Computed values

We ran r²SCAN+rVV10 on KTl₂LaS₃ (potassium thallium lanthanum sulfide) (P2₁/m) and found that its pressure derivative of the average refractive index (dn/dP) is 83.96 10⁻³ per GPa, its maximum acousto-optic figure of merit M_2 for longitudinal waves is 659.00 10⁻¹⁵ s³/kg and its maximum Brillouin figure of merit n⁷p²/(ρv) is 3224 10⁻⁹ m² s/kg.
We ran r²SCAN+rVV10 on BST 50/50 (R3m) and found that its pressure derivative of the average refractive index (dn/dP) is 12.09 10⁻³ per GPa, its maximum stress-optic coefficient is 73.43 per TPa, its maximum acousto-optic figure of merit M_2 for longitudinal waves is 27.27 10⁻¹⁵ s³/kg and its maximum Brillouin figure of merit n⁷p²/(ρv) is 1407 10⁻⁹ m² s/kg.
When chalcopyrite lithium aluminum ditelluride is calculated with r²SCAN+rVV10, the pressure derivative of the average refractive index (dn/dP) is 14.48 10⁻³ per GPa, the maximum stress-optic coefficient is 41.14 per TPa, the maximum acousto-optic figure of merit M_2 for longitudinal waves is 11.84 10⁻¹⁵ s³/kg and the maximum Brillouin figure of merit n⁷p²/(ρv) is 302 10⁻⁹ m² s/kg.
When MgSc₂O₄ (magnesium scandium oxide) (Fd3̄m) is calculated with r2SCAN, the pressure derivative of the average refractive index (dn/dP) is 0.25 10⁻³ per GPa, the maximum stress-optic coefficient is 3.42 per TPa, the maximum acousto-optic figure of merit M_2 for longitudinal waves is 0.22 10⁻¹⁵ s³/kg and the maximum Brillouin figure of merit n⁷p²/(ρv) is 33.6 10⁻⁹ m² s/kg.